Computed values

α-cristobalite SiO2(101) with 4.9 single silanols per nm², band of the symmetric N-C stretch of CH3 bonded to N (3 modes per cell) at the reacting site after the step Mg-O-H* + Hf(NMe2)4 → Mg-O-Hf(NMe2)3* + HNMe2 (earlier: MgCp2 binds at O-H and loses Cp as CpH, then H2O replaces the grafted group's Cp with OH, releasing CpH), 1.6 nm² cell by PBEsol (remark: not checked against measurements; the product may have lower forms) => IR band intensity per simulation cell (electric field along the surface normal) 17 km/mol